- low-density a-InGaZnO4 (ρ = 4.75 g/cm³), Ga atom (bonded to 4 O; 3.42 Å from the defect) at an O vacancy (charge 0; the missing O was bonded to 2 In and 1 Ga; nearest metals Ga at 1.9 Å, In at 1.9 Å, In at 2.4 Å, Zn at 3.3 Å and Zn at 3.4 Å): DFT-r2SCAN (remark: not checked against measurements; a learned potential made the glass; the structure isn't a minimum in HSE06; with the core hole its sign may differ) initial-state ΔBE(Ga 1s) vs. the Ga mean in the defect-free film 0.23 eV, initial-state Ga 1s core-level shift (CLS) from the same atom's binding energy in the pristine structure 0.32 eV